Q: What does PBEsol, for the best-conducting or the mean polarisation give for O1 Zr3 (R-3c, #167) (wavelength: 555, thickness: 200) (remark: above a zero of ε1 at 0.29 eV that is too damped to count)?
A: The lowest plasmon energy (best-conducting or mean polarization) is 14.79 eV.

Q: What does r2SCAN+rVV10 give for the (001) surface of CuGa3As2Te2 (P-4m2)?
A: The surface energy σ is 0.56 J/m².

Q: What does r2SCAN+D4 give for Si2S (Cmcm)?
A: The G is 28 GPa and the modulus of elasticity is 67 GPa.

Task: estimate the AMSET without the carriers' screening of phonons (r2SCAN's bands fitted to HSE06's, with spin-orbit coupling) result for Be1 S4 Zn3 (R3m, #160).
Answer: relative contribution of polar optical phonons to electron scattering in the pure crystal at 600 K 95 %, ratio of the maximum n-type power factor along the best axis to the worst-axis power factor at the same carrier concentration (AMSET, 600 K) 1.2, (S²σ)_max along the best-performing axis (n-type, T = 600 K, AMSET) 12.4 μW/(cm K²), σ (AMSET, n_e = 10¹⁹ cm⁻³, T = 600 K) 73 S/cm and μ_n from AMSET at 600 K and 10¹⁹ electrons/cm³ 46 cm²/Vs

Q: What does ensemble Monte Carlo (on r2SCAN's valleys corrected by HSE06) give for As1 P1 Si1 Zn1 (I212121, #24)?
A: The percentage fall in electron velocity from its maximum on doubling the field is 9 %, the electron peak velocity v_peak is 1.14 10⁷ cm/s, the field E at which electron v_d reaches 90% of v_max is 33 kV/cm, the Monte Carlo electron mobility along the field is 730 cm²/Vs, the average energy per electron in an electric field of 100 kV/cm is 0.216 eV and the electron v_avg from x = 0 to 50 nm under an applied field of 100 kV/cm is 1.36 10⁷ cm/s.

Task: estimate the r2SCAN+rVV10 result for the Cl5 Pa1 (111) surface (C2/c, #15) (remark: perhaps lowered by a distortion).
Answer: surface energy σ 0.14 J/m²

Q: What does r2SCAN give for K2CuTaSe4 (Fddd)?
A: The theoretical density is 4.48 g/cm3, the decomposition energy (negative if stable) is -9 meV atom⁻¹ and the cohesion energy is 4.07 eV atom⁻¹.

Q: What does HSE06 give for MgInGaTe4 (I-4)?
A: The computed electronic band gap is 2.21 eV.

Task: estimate the Boltzmann equation in PBEsol result for As2 Ba1 O8 Zn2 (P21/c, #14) (temperature: 300).
Answer: lattice thermal conductivity anisotropy κ_max/κ_min at 300 K (PBEsol, BTE) 1.27, average phonon linewidth-to-frequency ratio at 300 K from the Boltzmann transport equation with PBEsol 4.66 % and fraction of lattice thermal conductivity due to wave-like tunneling at 300 K from the Boltzmann transport equation with PBEsol 31.10 %

Task: estimate the Boltzmann equation in r2SCAN result for Ba2 O5 Sc2 (Pbam, #55).
Answer: off-diagonal fraction κ_OD/κ_L at 300 K (BTE, r2SCAN) 10.80 %, anisotropy factor κ_lat(max)/κ_lat(min) at T = 300 K from the BTE with the r2SCAN meta-GGA 1.24, smallest eigenvalue of the κ_L tensor at 300 K (r2SCAN-BTE) 3.85 W m-1 K-1, mean phonon Γ/ω (r2SCAN, 300 K) 2.5 % and mean κ_lat at T = 300 K obtained by solving the phonon Boltzmann equation with r2SCAN force constants 4.19 W m-1 K-1

Task: estimate the r2SCAN result for Ga6 La2 Sr1 (P6/mmm, #191).
Answer: resistivity ρ at 300 K 86.8 μΩ cm

Task: estimate the HSE06 result for Na5 O4 Y1 (Pbca, #61).
Answer: atomic volume 15.8 Å³/atom

Q: What does Boltzmann equation in r2SCAN, with Mg's mass set to 182.4 give for Mg1 O3 V1 (Cmcm, #63) (temperature: 300, mass of: Mg, mass: 182.4) (remark: without scattering by spins)?
A: The r2SCAN Boltzmann-transport lattice thermal conductivity κ_lat at 300 K, averaged over x, y and z, with the mass of one element artificially changed is 9.09 W m-1 K-1, the r2SCAN Boltzmann-transport lattice thermal conductivity κ_l along the best-conducting direction at 300 K after mass substitution on one element is 11.11 W m-1 K-1, the smallest principal component of the lattice thermal conductivity tensor at 300 K from the Boltzmann transport equation with r²SCAN and a modified mass for one element is 6.63 W m-1 K-1, the ratio of κ_ph along the most conductive direction to that along the least conductive at 300 K with one element assigned a different mass (Boltzmann transport, r²SCAN meta-GGA) is 1.68, the isotopically pure average lattice thermal conductivity at 300 K (r2SCAN, BTE, one element's mass changed) is 9.34 W m-1 K-1 and the κ_ph,a (300 K, r2SCAN BTE, modified mass for one atomic species) is 9.54 W m-1 K-1.

Task: estimate the Boltzmann equation in r2SCAN result for As4 Ga4 S1 Zn1 (R3m, #160).
Answer: off-diagonal fraction κ_OD/κ_L at 300 K (BTE, r2SCAN) 1.00 %, anisotropy factor κ_lat(max)/κ_lat(min) at T = 300 K from the BTE with the r2SCAN meta-GGA 1.31, κ_lat along the lowest-conductivity axis (T = 300 K, r²SCAN) 17.0 W m-1 K-1, mean relative spectral width of the phonon modes at 300 K from Boltzmann transport theory at the r²SCAN level 1.00 % and mean κ_lat at T = 300 K obtained by solving the phonon Boltzmann equation with r2SCAN force constants 20.48 W m-1 K-1

Task: estimate the r2SCAN+rVV10 result for MgPt2Ge (Pnma).
Answer: theoretical density 12.37 g/cm3, cohesion energy 5.11 eV atom⁻¹ and density of states at the Fermi level 0.323 per eV per atom

Q: What does Boltzmann transport in two models of scattering (r2SCAN's bands fitted to HSE06's, with spin-orbit coupling) give for ThOTe (P4/nmm) (temperature: 600, bands: hse06, doping: 20)?
A: The two-signed S(600 K) is -12 uV/K.

Q: What does ensemble Monte Carlo (on r2SCAN's valleys corrected by HSE06) give for Ba3 O4 Zn1 (P21/m, #11) (bands: hse06, direction: fastest, kelvin: 300, field: 20, length: 50)?
A: The electron v_avg from x = 0 to 50 nm under an applied field of 20 kV/cm is 0.15 10⁷ cm/s and the Monte Carlo electron mobility along the field is 85 cm²/Vs.

Q: What does r2SCAN give for CaScIn (P63/mmc)?
A: The atomic volume is 26.6 Å³/atom.

Q: What does r2SCAN give for huntite-type PrAl3(BO3)4?
A: The B_0 is 199 GPa.

Task: estimate the r2SCAN+U result for Ba1 Co3 O14 P4 (P21/c, #14).
Answer: magnetic moment 0.00 μB per atom

Q: What does r2SCAN, an upper bound give for NaYMgMoO6 (P21)?
A: The potential well depth ΔE of the polar state is 32.4 meV atom⁻¹ and the ferroelectric switching barrier is 32.4 meV atom⁻¹.

Task: estimate the r2SCAN+rVV10 result for In2 S5 (C2/m, #12).
Answer: atomic volume 23.6 Å³/atom

Task: estimate the r2SCAN result for N1 P2 Zr6 (C2/m, #12).
Answer: imaginary part of the interband dielectric function averaged over 800–2500 nm 31.9, spectrally averaged (700–1350 nm) volume-normalised absorption of a small nanosphere in water 5.3 μm² per μm³ and spectrally averaged (400–700 nm) volume-normalised absorption of a small nanosphere in water 14.5 μm² per μm³

Task: estimate the r2SCAN result for As2 Cd1 Sr2 (Cmc21, #36).
Answer: B_0 43 GPa